Calculated properties

r²SCAN+rVV10 gives the etch step H2O2(g) → H2O (near the surface, with no covalent bond to it) + O (on the site's neighbour Si and a further Si), with the surface's Si-Si parted (the first reaction of H2O2 near the Si-Si back bond of (*Si)2(*SiH)SiH; biaxially strained by +2%) on (100) silicon with a 2×1 dimer reconstruction and every dimer atom singly H-terminated (cell area 1.23 nm²) a change in the cell's outward dipole (at the transition state, from the surface before the step) of 0.05 e Å, a Hirshfeld charge of the reacting Si atom (at the transition state) of 0.05 e and a change in the cell's outward dipole (with the products adsorbed, from the surface before the step) of 0.03 e Å.

r²SCAN+rVV10 predicts that the etch step (*Ge)SiCl3 + HF(g) + H2O(g) → *GeH + H2O(g) + SiCl3F(g) (HF breaking the last Si-Ge back bond, with H2O as the proton's relay) on Ge(111), with one H on each top Ge atom (1.25 nm² cell) has a change in the cell's outward dipole (after the step, with any gaseous product gone, from the surface before the step) of 0.19 e Å.